Crystal & System & Functional & Remark & Al 2p3/2 binding energy (referenced to the vacuum level of the adsorbate-free surface, calibrated to one measured line) [eV] \\
\hline
amorphous Al2O3 with 7.2 OH per nm² & surface Al atom (bonded to 5 O, and to Cl of the adsorbate; 2.0 Å below the adsorbate-free surface's top heavy atom) beside intact adsorbed HfCl4, coverage 0.90 per nm² & PBEsol ΔSCF on r2SCAN+rVV10 geometries & its lab check passed, but had no case like this; one small patch, and a learned potential made the glass; the surface is metastable, as it has a lower form; its calibration, in a metal, may not carry over; a bond of the surface opens & 79.46 \\